DFT results

| Crystal | Symmetry | Method | Result |
|---|---|---|---|
| Hg2SnF6 | P-1 | r2SCAN+rVV10 | shortest Sn–F bond length 1.95 Å; shortest Hg–F bond length 2.21 Å |
| MgAu4 | I4/m | r2SCAN | electronic density of states at the Fermi level N(E_F) 0.27 per eV per atom |
| ordered BaMg2In0.5Ga1.5 | P-4m2 | r2SCAN | L* (CIELAB colour) 75; color coordinate a* 0.00; b* coordinate in CIELAB colour space -4; C* (CIELAB color) 4 |
| Ti5AgSb3 | P6_3/mcm | r2SCAN | electronic density of states at the Fermi level N(E_F) 0.58 per eV per atom |